Crystal; Symmetry; System; Functional; Remark; Result
In3P2As; I-4m2; -; HSE06 hybrid DFT; -; cell volume per atom 27 Å^3/atom
Ru2EuAs2(1 0 1) slab; #139; 11.6 Å film; r2SCAN meta-GGA; -; "density of states within about 0.2 eV of the Fermi energy 0.880 states/eV per atom; degree of spin polarisation around E_F 43.85 %; maximum local spin moment 6.483 μB"
Zn7CdS7Se; #6; Cd_{i}^{0} defect, 32-atom cell, from the pure elements; vdW-DF-cx; doubtful: it includes the strain energy of another functional's geometry; defect formation energy 3.2 eV
ZrSc2O(11-20) slab; #194; 4.7 Å film; HSE06 hybrid DFT; -; calculated E_gap 0.0 eV
Hf3Nb3B4; Amm2; -; HISS; -; calculated E_gap 0.0 eV
Sr3Na3P2Sb; #157; C_{P} defect, 1 in 6; HSEsol; -; "net spin magnetization integrated over the cell 1 μB; maximum local spin moment 0.380 μB"
Cr5Ba5O14; #164; Mo_{Cr} defect (site 3 of 3), 1 in 5; TASK; "not the ground state; doubtful: the run may have ended in a false, metastable or unconverged electronic or spin state"; net spin magnetization integrated over the cell 12 μB
AlGa2P3; #115; V_{Ga}^{0} defect (site 2 of 3), 48-atom cell, from the pure elements; SCAN+rVV10; doubtful: it includes the strain energy of another functional's geometry; defect formation energy 4.8 eV
Sr2ZnAsBi; #11; Zn_{Bi}^{0} defect, 30-atom cell; DFT (PBEsol); doubtful: it relaxed to a cell whose proportions differ from the given one's by over 8%; "net spin magnetization integrated over the cell 0.683 μB; maximum local spin moment 0.040 μB"
Ga4Cu3PdY2; #115; -; r2SCAN meta-GGA; -; "lattice constant a 4.117 Å; lattice parameter c 10.11 Å"
Pb3Hg2Mg2GeAs8; #5; -; r2SCAN meta-GGA; -; "avg. distance from Pb to its 4 NNs 2.714 Å; avg. distance from Ge to its 4 NNs 2.470 Å"
Mn2WTa3; -; (101)-oriented film, about 12 Å thick ({310} on the underlying cubic axes); DFT (PBEsol); -; "lattice constant a 3.091 Å; b-axis length 9.821 Å; mean NN distance 2.615 Å; vertical distance between the top and bottom atoms 10.68 Å"
Ba4SiGeO8; #6; -; DFT (PBEsol); -; average electron effective mass 0.46 m_0
Ir2Co2NiAl5; P2/m; -; r2SCAN meta-GGA; -; density of states within about 0.2 eV of the Fermi energy 0.393 states/eV per atom
Hg2Cd2S3Te; #6; Te_{S}^{0} defect (site 2 of 3), 32-atom cell; r2SCAN0; -; "calculated largest spacing between adjacent energy levels near the Fermi level 1.475 eV; calculated electronic gap between occupied and empty levels 1.475 eV"
CuAg9(1 0 1) slab; #83; 10.1 Å film; DFT (PBEsol); -; E_surf 1.3 J m-2
wolframite-type MoMgO4; -; Ru_{Mg} defect, 1 in 4; LAK; doubtful: it includes the strain energy of another functional's geometry; substitution energy E_sub 4.9 eV
MnTiSb(0 1 0) slab; #62; 5.7 Å film; DFT-LDA; doubtful; magnetic moment 0.7 Bohr magnetons per atom
Pt2B; Pnnm; (010) surface, 13.9 Å film; HSE06 hybrid DFT; -; calculated E_gap 0.0 eV
Bi3LiO4At2; #5; Cl_{O} defect, 1 in 12; MS-PBEl; doubtful: it includes the strain energy of another functional's geometry; substitution energy E_sub 2.4 eV
Pt2Rh(0 0 1) slab; #141; 17.4 Å film; r2SCAN+rVV10; doubtful: it includes the strain energy of another functional's geometry; E_surf 2.8 J m-2
NbSe2; #187; La_{Nb} defect (site 1 of 3), 1 in 12; HSE06+D3(BJ); -; density of states within about 0.4 eV of the Fermi energy 0.569 states/eV per atom
Cu9Ag(1 1 0) slab; #83; 12.2 Å film; HSE06 hybrid DFT; -; vacuum work function 4.2 eV
Ag4Y4TeSe7; #156; -; r2SCAN meta-GGA; -; ΔH_f -1.4 eV atom⁻¹